Simulation summary

compound & symmetry & system & theory & remark & pairwise interaction energy ΔE_int (positive = repulsive) [eV] \\
\hline
Y6O8Cl & P1 & large pair separation & optB88-vdW & doubtful: it includes the strain energy of another functional's geometry & 0.764 \\
BiSi15 & P1 & middle pair & SCAN & doubtful: it includes the strain energy of another functional's geometry & 0.309 \\
Ga7Al7Sb2As12 & R3 & far pair & PET-OMat-S+D3(BJ) (machine-learned potential) & - & 0.077 \\
GeSn3PO7 & Pmm2 & large pair separation & PET-OMat-S+D3(BJ) (machine-learned potential) & - & 0.522 \\
GaGe8Si3 & P1 & pair in the close arrangement & PW91 & doubtful: it includes the strain energy of another functional's geometry & -0.034 \\
MgCdZn4O5Cl & P1 & pair in the close arrangement & rVV10 & doubtful: it includes the strain energy of another functional's geometry & 0.544 \\
Ta2Nb13C6N9 & P1 & middle pair & PET-OMAD-S (machine-learned potential) & - & -0.019 \\
Si9C8As & R3m & large pair separation & r2SCAN & doubtful & -1.143 \\